DFT results

Formula	System	Functional	Remark	Result
free-standing 6-cation-layer (0001) slab of hexagonal P-3m1 La2O3	indexed on a 3.9 × 3.9 × 6.1 Å cell, 2×2 cell, bare, doped with 1 Hf for La and 1 N for O per 53 Å² cell, dopants in the second cation layer	one-shot HSE06 on r²SCAN+rVV10 orbitals and geometries	not checked against measurements	solution energy (taking up monoclinic HfO2 and NH3 and giving off hexagonal La2O3 and H2O) 3.198 eV per Hf
unsupported (111) thin film of fluorite-structured CeO2 (Fm-3m) with 6 cation layers	p(1×2), clean surfaces, 1 Hf on Ce sites per 102 Å², dopants one cation layer below the surface	PBEsol on r²SCAN+rVV10 geometries	not checked against measurements	solution energy (taking up monoclinic HfO2 and giving off fluorite CeO2) 0.716 eV per Hf; change in vacuum-level offset upon doping (face nearer the dopants minus far face) 0.00 eV